Calculated properties

At the r2SCAN level, Al7S12Tl3 [P21] shows an electron m* (∥ b) of 1.7 m_0, a me* along c of 1.8 m_0 and an effective electron mass along a* of 4.4 m_0.
According to r2SCAN, B5LiNa2O14P2 [P21/m] has an electron m* (∥ b) of 0.56 m_0, an effective electron mass at 2° to the [10−1] direction of 0.72 m_0 and an electron effective mass along [101] of 0.74 m_0.
At the r2SCAN level, AcCr2KO8 [P-3m1] shows an in-plane electron effective mass m*ab of 2.8 m_0 and a me* along c of 22 m_0.
At the r2SCAN+rVV10 level, Ba2N2Te [C2/m] shows an effective electron mass in the a direction of 0.23 m_0, an electron m* (∥ b) of 0.92 m_0 and a me* (⊥ ab) of 7.6 m_0.